Calculated properties

| crystal | system | method | remark | result |
|---|---|---|---|---|
| near-interfacial H_i defect in an a-SiO2/a-InGaZnO4 stack | d = 6.0 Å from interface 2 into a-SiO2, bonding: 1 O (q = +1), 1 Si (q = -1) | TASK | one site in one model; one charge is only metastable; its depth differs with its charge; the same calculation in HSE06 missed its lab check | +1/0 trap level above the valence band edge of amorphous InGaZnO4 5.27 eV; +1/-1 trap level above the valence band edge of amorphous InGaZnO4 3.91 eV; 0/-1 trap level above the valence band edge of amorphous InGaZnO4 2.56 eV |
| O-deficient site (V_O) with added N close to the a-Al2O3/a-InGaZnO4 interface | 2.4 angstroms inside the InGaZnO4 (amorphous) from interface 1 | r²SCAN | one site in one model; the glass itself may hold the carrier; includes a wider rearrangement of the stack; the same calculation in HSE06 missed its lab check | +1/-1 trap level above the valence band edge of amorphous InGaZnO4 0.91 eV |